{"compound": "InGaZnO₄ glass", "system": "reaction In-O + H2S → In-SH + H-O of one molecule with one In-O bond, at one 2.07 Å bond picked for a low transition state and for a low product, with the attacked In bonded to 5 O, and the leaving O to 1 Zn, 2 Ga and 1 In at angles of 93°, 117° and 129° to the bond, in the product", "method": "r²SCAN+rVV10", "remark": "a learned potential made the glass; other bonds change too; the molecule splits at another bond first; the attacked bond doesn't fully break", "attacked-In Bader charge [e]": 1.90, "AIM charge on the departing oxygen atom [e]": -1.32, "Bader charge q of the S from the incoming molecule [e]": -0.47, "partial charge (Bader) on the transferred H [e]": 0.65}